Computed values

Hf3Zr3GaBi2 in P-62m; DFT (r2SCAN); intensity reflection coefficient at 450 nm 41 %; intensity reflection coefficient at 550 nm 50 %; intensity reflection coefficient at 633 nm 57 %; intensity reflection coefficient at 650 nm 56 %
calcium yttrium scandium arsenide (CaY2ScAs4) in No. 10; DFT (r2SCAN); intensity reflection coefficient at 450 nm 30 %; intensity reflection coefficient at 550 nm 29 %; intensity reflection coefficient at 633 nm 32 %; intensity reflection coefficient at 650 nm 33 %
TiZrAsP in No. 186; DFT (r2SCAN); intensity reflection coefficient at 450 nm 45 %; intensity reflection coefficient at 550 nm 49 %; intensity reflection coefficient at 633 nm 50 %; intensity reflection coefficient at 650 nm 51 %
RhPd3 intermetallic in No. 221; DFT (r2SCAN); intensity reflection coefficient at 450 nm 70 %; intensity reflection coefficient at 550 nm 72 %; intensity reflection coefficient at 633 nm 75 %; intensity reflection coefficient at 650 nm 75 %
CaMgPt intermetallic in No. 189; DFT (r2SCAN); intensity reflection coefficient at 450 nm 50 %; intensity reflection coefficient at 550 nm 68 %; intensity reflection coefficient at 633 nm 65 %; intensity reflection coefficient at 650 nm 65 %
CaCuIn intermetallic in No. 189; DFT (r2SCAN); intensity reflection coefficient at 450 nm 47 %; intensity reflection coefficient at 550 nm 66 %; intensity reflection coefficient at 633 nm 65 %; intensity reflection coefficient at 650 nm 65 %
Ca2PtAs2 in C2/m; DFT (r2SCAN); intensity reflection coefficient at 450 nm 37 %; intensity reflection coefficient at 550 nm 39 %; intensity reflection coefficient at 633 nm 40 %; intensity reflection coefficient at 650 nm 40 %
Cu2HfIn intermetallic in No. 194; DFT (r2SCAN); intensity reflection coefficient at 450 nm 47 %; intensity reflection coefficient at 550 nm 54 %; intensity reflection coefficient at 633 nm 53 %; intensity reflection coefficient at 650 nm 52 %
YRuZn intermetallic in No. 62; DFT (r2SCAN); intensity reflection coefficient at 450 nm 62 %; intensity reflection coefficient at 550 nm 61 %; intensity reflection coefficient at 633 nm 61 %; intensity reflection coefficient at 650 nm 62 %
Mg3Pd4Sn intermetallic in No. 139; DFT (r2SCAN); intensity reflection coefficient at 450 nm 32 %; intensity reflection coefficient at 550 nm 53 %; intensity reflection coefficient at 633 nm 72 %; intensity reflection coefficient at 650 nm 75 %
ScMgZr in P4/nmm; DFT (r2SCAN); intensity reflection coefficient at 450 nm 51 %; intensity reflection coefficient at 550 nm 60 %; intensity reflection coefficient at 633 nm 63 %; intensity reflection coefficient at 650 nm 64 %
scandium aluminum carbide (Sc3AlC3) in No. 51; DFT (r2SCAN); intensity reflection coefficient at 450 nm 37 %; intensity reflection coefficient at 550 nm 39 %; intensity reflection coefficient at 633 nm 46 %; intensity reflection coefficient at 650 nm 46 %